Computed values

## initially bare Pt(110), after adsorbing 18.4 Cl per nm², 0.87 nm² cell
rev-vdW-DF2//r²SCAN+rVV10 results
remark: a rebuilt layer, which a real surface needn't reach; its electronic state is in doubt; r2SCAN+rVV10 missed its lab check on level shifts; r2SCAN+rVV10's magnetism here may be an artefact
work function: 5.28 eV
change in work function from the unmodified surface: -0.29 eV

## N/CoSi2(111) adlayer system with atomic N on the Si termination, periodic surface cell of 1.12 square nanometres
rev-vdW-DF2 results
remark: the surface itself rearranges; lies above a mixture of thinner and denser layers in rev-vdW-DF2
work function (3.6 per nm²): 5.12 eV
mean Bader charge per adsorbate (3.6 per nm²): -1.89 e

## surface-bound HCOO on the (0001) facet of ruthenium, periodic surface cell of 1.02 square nanometres
rev-vdW-DF2 results
remark: a forced packing, past saturation
work function (11.8 per nm²): 7.60 eV
mean Bader charge per adsorbate (11.8 per nm²): -0.44 e

## single Mn atom on unsupported graphene with a six-carbon hole (one ring) functionalized with H, one per rim atom on all 6 rim atoms, landing site, 72 atoms in the sheet supercell
r²SCAN+rVV10 results
work function (on the atom's side): 4.01 eV

## Au (Fm-3m), free-standing 0.48 nm thick (111) film, 2 atomic layers
RPBE on rescaled r²SCAN geometries results
remark: this method missed its lab check on elements' work functions
work function: 5.26 eV

## clean TiN(100), inhibitor layer of aniline (bound by aniline → C6H6N* + ½ H2), in-plane cell area 1.78 nm², areal density of 0.6 molecules/nm²
r²SCAN+rVV10 results
remark: its electronic state is in doubt
work function: 3.08 eV

## adlayer of atomic Ni on Ni(111), periodic surface cell of 0.85 square nanometres
rev-vdW-DF2 results
work function (1.2 per nm²): 4.88 eV
mean Bader charge per adsorbate (1.2 per nm²): 0.08 e
work function (18.9 per nm²): 5.32 eV
mean Bader charge per adsorbate (18.9 per nm²): -0.02 e

## MoSi2 (I4/mmm), freestanding 0.68-nm-thick (110)-oriented thin film, 3-atomic-layer slab, ordered F adsorption on the top side at a coverage of 5.6 × 10¹⁴ atoms/cm²
PBEsol on rescaled r²SCAN geometries results
remark: this method missed its lab check on elements' work functions
work function (mean of the top and bottom faces): 4.92 eV